{"formula": "AgAl₂", "sg": "No. 225", "xc": "r2SCAN", "formation energy per atom [eV/atom]": 0.00}
{"formula": "Li₂LuYFe₂H₁₂", "sg": "No. 216", "xc": "r2SCAN", "formation energy per atom [eV/atom]": -0.53}
{"formula": "Cs₁₂Cu₅V₆O₂₄", "sg": "No. 12", "xc": "r²SCAN+U", "formation energy per atom [eV/atom]": -2.05}
{"formula": "BePtS₂", "sg": "No. 131", "xc": "r2SCAN", "formation energy per atom [eV/atom]": -0.83}
{"formula": "CaZr₂Ge₂O₆(BO₃)₂", "sg": "No. 148", "xc": "r2SCAN", "formation energy per atom [eV/atom]": -2.83}
{"formula": "beta-MoGe₂", "sg": "No. 139", "xc": "r2SCAN", "formation energy per atom [eV/atom]": -0.10}
{"formula": "Cd₅Bi₂", "sg": "No. 166", "xc": "r²SCAN+D4", "formation energy per atom [eV/atom]": 0.09}
{"formula": "TiV₃O", "sg": "No. 129", "xc": "r2SCAN", "formation energy per atom [eV/atom]": -1.13}
{"formula": "BaMgHgSb2", "sg": "Pnma", "xc": "HSE06+D3", "formation energy per atom [eV/atom]": -0.70}
{"formula": "AgBS₂", "sg": "No. 122", "xc": "r2SCAN", "formation energy per atom [eV/atom]": -0.33}
{"formula": "Zr3Nb2Sb3", "sg": "P63/mcm", "xc": "r2SCAN", "formation energy per atom [eV/atom]": -0.58}
{"formula": "RuOsSi₃", "sg": "No. 60", "xc": "r2SCAN", "formation energy per atom [eV/atom]": -0.53}